DFT-r2SCAN run on F-doped Σ19 (116)[1-10] symmetric tilt grain boundary in bcc Mo, solute on the Mo site 0.4 Å away from the interface plane, boundary area of 0.61 nm² per solute atom (remark: this method missed its lab check; the solute relaxes over 1 Å off that site) finished: impurity segregation energy with respect to the substitutional position in bulk Mo (negative = attractive) = -2.55 eV